PBE run on Pb2HgS2Se (space group P3m1) (remark: doubtful: the gap is so narrow that the bands may be inverted) finished: electron band mass = 0.21 m₀
r2SCAN run on In3ScN4 (space group P3m1) finished: electron band mass = 0.14 m₀
PBEsol+D3(BJ) run on MgCdZn2O4 (space group Amm2), (001) biaxial strain, ε = -1.2% finished: electron band mass = 0.17 m₀
PBEsol run on Cs6OBr4 (space group R-3c) finished: electron band mass = 0.36 m₀
PBE run on Pb2ZrTiO6 (space group Amm2), uniaxial strain ε = -1% along [010] (remark: doubtful) finished: electron band mass = 0.34 m₀
AM05 run on AgAlS2 (space group P3m1), uniaxial strain ε = +2% along [1-100] finished: electron band mass = 0.37 m₀
PBEsol run on Mo2SSe3 (space group P-6m2), -0.5% biaxial strain in the (0001) plane finished: electron band mass = 0.64 m₀
PBEsol run on Ba2HfZrO6 (space group Fm-3m), (001) biaxial strain, ε = -2% finished: electron band mass = 0.45 m₀
PBE run on HfTi3O8 (space group R-3m), constrained to the HfZr3O8 lattice finished: electron band mass = 1.23 m₀
BLYP+D3 run on Ga2AlSbAs2 (space group Imm2) (remark: doubtful: the gap is so narrow that the bands may be inverted) finished: electron band mass = 0.02 m₀
PBEsol+D3(BJ) run on antiperovskite Na3OCl, (111) biaxial strain, ε = -1% finished: electron band mass = 0.35 m₀
LDA run on ScInSnSiO7 (space group P1) finished: electron band mass = 0.42 m₀
PBEsol run on Ta2O5 (space group Pbam), shear strain of +3.6% between the [100] and [010] directions finished: electron band mass = 0.70 m₀
r2SCAN+rVV10 run on LiNbO3 (space group C2/m) finished: electron band mass = 1.33 m₀
r2SCAN+rVV10 run on Cr2OSCl2 (space group Pmm2) (remark: doubtful) finished: electron band mass = 1.30 m₀
PBE run on Sr2TiSnO6 (space group I4/m), uniaxial strain ε = +1% along [001] finished: electron band mass = 0.57 m₀
GFN1-xTB (tight binding) run on SnSi5Ge6 (space group C2), (010) in-plane biaxial strain of +2%, no out-of-plane cell relaxation finished: electron band mass = 0.40 m₀
GFN1-xTB (tight binding) run on Mo4SSe7 (space group Pm), (001) biaxial strain, ε = +1.5% (remark: doubtful: it relaxed to a cell whose proportions differ from the given one's by over 8%) finished: electron band mass = 0.95 m₀
GLLB-SC run on PbCdSe2 (space group R3m) (remark: doubtful) finished: electron band mass = 0.50 m₀
r2SCAN run on InScAl2Sb4 (space group Pmm2) finished: electron band mass = 0.59 m₀
LDA run on SnWO5 (space group I4mm) finished: electron band mass = 0.91 m₀
PBEsol run on MnS (space group R-3m) finished: electron band mass = 0.71 m₀
r2SCAN run on Sc3Ge2N3O4 (space group I-4m2) finished: electron band mass = 0.95 m₀
PBE run on BaCaLaAsO6 (space group F-43m) finished: electron band mass = 0.43 m₀